Simulation summary

r²SCAN+rVV10 run on single Ni adatom on the W(100) surface (remark: the slab's magnetism may be an artefact) finished: ΔEex (exchange with a surface atom) = 0.698 eV
r²SCAN+rVV10 run on single W adatom on the Ir(100) surface finished: ΔEex (exchange with a surface atom) = -0.431 eV
r²SCAN+rVV10 run on single Mo adatom on the Ta(110) surface whose outermost layer is one-quarter Bi (remark: the adatom is metastable, as it's lower once it enters or rearranges the surface; the adatom is partly embedded, or the surface buckles under it; the added element's arrangement is assumed) finished: ΔEex (exchange with a surface atom) = -2.769 eV
r²SCAN+rVV10 run on single Cu adatom on a pseudomorphic Zn monolayer on Cu(100) (remark: the added element's arrangement is assumed) finished: ΔEex (exchange with a surface atom) = -0.243 eV